Simulation summary

- FeIr2Pd(11-20) (R-3m), 8.1 Å thin film: r²SCAN (remark: doubtful: it includes the strain energy of another functional's geometry) surface formation energy 2.47 J/m^2
- SrN6 (Fddd), (010) surface, 14.4 Å film: PET-OMat-S (machine-learned potential) surface formation energy 0.29 J/m^2
- IrPt8(100) (I4/mmm), 8.3 Å thin film: WC (remark: doubtful: it includes the strain energy of another functional's geometry) surface formation energy 2.27 J/m^2
- CaTiF6(001) (Fm-3m), 12.3 Å thin film: r²SCAN surface formation energy 0.33 J/m^2
- Sr2Cu3Al6(10-10) (P-62m), 6.7 Å thin film: HSE (remark: doubtful: it includes the strain energy of another functional's geometry) surface formation energy 0.88 J/m^2
- Pb4SnSe4Te(010) (Cm), 8.7 Å thin film: BEEF-vdW (remark: doubtful: it includes the strain energy of another functional's geometry) surface formation energy 0.29 J/m^2
- InGaBSb3(100) (Imm2), 8.3 Å thin film: HSE (remark: doubtful: it includes the strain energy of another functional's geometry) surface formation energy 0.45 J/m^2
- V2Ti2O7(010) (P-1), 5.0 Å thin film: GGA-PBEsol surface formation energy 0.85 J/m^2
- CoAs2O6(11-20) (P-31m), 9.6 Å thin film: HSE (remark: not the ground state) surface formation energy 1.24 J/m^2
- Sr2PdAg(110) (Fm-3m), 5.3 Å thin film: HSE (remark: doubtful: it includes the strain energy of another functional's geometry) surface formation energy 0.44 J/m^2
- LaSc5Rh4(101) (P4/mmm), 12.6 Å thin film: rMS-RPBEl (remark: doubtful: it includes the strain energy of another functional's geometry) surface formation energy 1.72 J/m^2
- MgRhNiIn(110) (F-43m), 8.8 Å thin film: vdW-DF3-opt1 (remark: doubtful: it includes the strain energy of another functional's geometry) surface formation energy 1.45 J/m^2
- LuLaO2(11-20) (R-3m), 6.7 Å thin film: SG4 (remark: doubtful: it includes the strain energy of another functional's geometry) surface formation energy 1.55 J/m^2
- AlZrTaO6(100) (P42nm), 9.3 Å thin film: MS0 (remark: doubtful: it includes the strain energy of another functional's geometry) surface formation energy 1.19 J/m^2
- W4Mo3(11-20) (R3m), 4.4 Å thin film: HSE (remark: doubtful: it includes the strain energy of another functional's geometry) surface formation energy 3.38 J/m^2
- TiRu3RhAl3(110) (P4mm), 8.5 Å thin film: HSE (remark: doubtful: it includes the strain energy of another functional's geometry) surface formation energy 2.55 J/m^2
- Ba3LaO4(010) (C2/m), 3.8 Å thin film: SevenNet-0 (machine-learned potential) surface formation energy 0.29 J/m^2
- MoInO4(010) (Cmmm), 10.2 Å thin film: GAM (remark: doubtful: it includes the strain energy of another functional's geometry) surface formation energy 0.50 J/m^2
- Ga3AlN4(010) (Cm), 7.9 Å thin film: GGA-PBEsol surface formation energy 2.02 J/m^2
- Pt3Cu(10-10) (R-3m), 3.9 Å thin film: HSE (remark: doubtful: it includes the strain energy of another functional's geometry) surface formation energy 1.86 J/m^2
- AgInS2 (Pmn21), (100) surface, 4.1 Å film: GGA-PBEsol surface formation energy 0.29 J/m^2
- Ba2H3I(11-20) (P-3m1), 11.1 Å thin film: LDA (remark: doubtful: it includes the strain energy of another functional's geometry) surface formation energy 0.52 J/m^2
- LaSeO3F(100) (P-1), 9.2 Å thin film: HSE surface formation energy 0.37 J/m^2
- FePt2(001) (I41/amd), 23.0 Å thin film: LDA (remark: doubtful: it includes the strain energy of another functional's geometry) surface formation energy 3.09 J/m^2